We ran r2SCAN on PtAu5 in Cmmm (-2.4% biaxial strain in the (100) plane) and found that its lattice constant a is 4.326 Å, its lattice constant b is 11.79 Å, its lattice constant c is 3.976 Å, its density is 19.33 g/cm³, its mean distance to the nearest neighbour is 2.785 Å and its shortest distance from Au to its first shell of neighbours is 2.779 Å.